Simulation summary

According to r²SCAN+rVV10//rev-vdW-DF2, the reaction CH3C(O)O* → CH2C(O)O* + H* on Ir(211) (remark: the same calculation in rev-vdW-DF2 missed its lab check) has an activation energy (E_a) relative to the adsorbed reactant state of 1.32 eV.
At the HSE06 + one-dimensional multiphonon theory level, hydrogen in an interstitial position in α-quartz silica in P3_221 (M_tot = 1 μ_B at q = 0, M_tot = 0 μ_B at q = -1) (remark: one charge is never the lowest (negative U); one vibration describes it poorly; near or past the s-wave limit, so it only shows fast capture; depends on where the coupling is taken; such values missed their lab check badly, and real capture can be far faster) shows a direct NMP electron capture cross section, 300 K, charge state 0 of 7.8e-14 cm², a direct NMP electron capture cross section, 150 K, charge state 0 of 9.6e-14 cm², a direct NMP electron capture cross section, 450 K, charge state 0 of 7.4e-14 cm², a nonradiative electron capture coefficient at 300 K, direct multiphonon emission, for a center initially in charge state 0 of 1.3e-06 cm³/s and an activation energy of the electron capture cross-section near 300 K, charge state 0 of -0.01 eV.